{"formula": "Al(CH₃)₃Br on the mixed aluminum/scandium-terminated Al₃Sc (111) surface", "xc": "rev-vdW-DF2", "remark": "an adsorbate has partly split", "minimum adsorbate–surface Br–Sc distance [angstrom]": 2.77, "minimum adsorbate–surface Br–Al distance [angstrom]": 2.78, "minimum adsorbate–surface C–Sc distance [angstrom]": 2.79, "d(Al–Br) in the adsorbate [angstrom]": 2.88, "maximum Al–C bond distance in the adsorbate [angstrom]": 2.01}